First-principles data

Calculations on Fe₃N₂ [No. 62] with SevenNet-l3i5 (machine-learned potential) yield a lowest q = 0 optical phonon frequency ν_opt (minus sign if imaginary) of 62.45 1/cm. With MACE-MPA-0 (machine-learned potential), we obtain for Zr₅S₂ [No. 15] (remark: doubtful: it relaxed to a cell whose proportions differ from the given one's by over 8%) a lowest q = 0 optical phonon frequency ν_opt (minus sign if imaginary) of 64.86 1/cm. Calculations on Rb2CaBr4 [C2/m] with DFT-PBEsol yield a lowest q = 0 optical phonon frequency ν_opt (minus sign if imaginary) of 42.19 1/cm. With DFT-r2SCAN, we obtain for Co₄Pt₃Ni [No. 71] a lowest q = 0 optical phonon frequency ν_opt (minus sign if imaginary) of 91.27 1/cm. Calculations on Co₂NiAl₅ [No. 107] with SevenNet-0 (machine-learned potential) yield a lowest q = 0 optical phonon frequency ν_opt (minus sign if imaginary) of -41.23 1/cm. Calculations on Mn₆Ga₅Al [No. 65] with PET-OMat-S (machine-learned potential) yield a lowest q = 0 optical phonon frequency ν_opt (minus sign if imaginary) of 117.5 1/cm. With DFT-PBEsol, we obtain for Mg2ScSn3 [Cmmm] a lowest q = 0 optical phonon frequency ν_opt (minus sign if imaginary) of 77.56 1/cm. With EAM (force field), we obtain for Ag₃Cu₂Al₂ [No. 160] a lowest q = 0 optical phonon frequency ν_opt (minus sign if imaginary) of 36.10 1/cm. Calculations on MoRh₂Cu [No. 139] with DFT-PBEsol yield a lowest q = 0 optical phonon frequency ν_opt (minus sign if imaginary) of 164.0 1/cm. Calculations on TaNbMoP₃ [No. 38] with DFT-PBEsol yield a lowest q = 0 optical phonon frequency ν_opt (minus sign if imaginary) of 93.58 1/cm. With DFT-PBEsol, we obtain for LiZrRhSn [No. 216] a lowest q = 0 optical phonon frequency ν_opt (minus sign if imaginary) of 171.5 1/cm. With DFT-PBEsol, we obtain for ZnAl₄As₄Se [No. 160] a lowest q = 0 optical phonon frequency ν_opt (minus sign if imaginary) of 44.86 1/cm. With PET-OMat-S (machine-learned potential), we obtain for Nb3CN2 [Immm] a lowest q = 0 optical phonon frequency ν_opt (minus sign if imaginary) of 128.0 1/cm. Calculations on Mn₂CoZn [No. 216] with MACE-MPA-0 (machine-learned potential) yield a lowest q = 0 optical phonon frequency ν_opt (minus sign if imaginary) of 171.5 1/cm. Calculations on Mn₂CoNi [No. 119] with MEAM (force field) yield a lowest q = 0 optical phonon frequency ν_opt (minus sign if imaginary) of 179.9 1/cm. Calculations on In₂SeS [No. 31] with rVV10 yield a lowest q = 0 optical phonon frequency ν_opt (minus sign if imaginary) of 19.34 1/cm.